Formula  Symmetry  Functional  Remark  Formation energy [eV per atom]
KSe (dipotassium diselenide)  Immm, orthorhombic  mBEEF  doubtful: it includes the strain energy of another functional's geometry  -1.10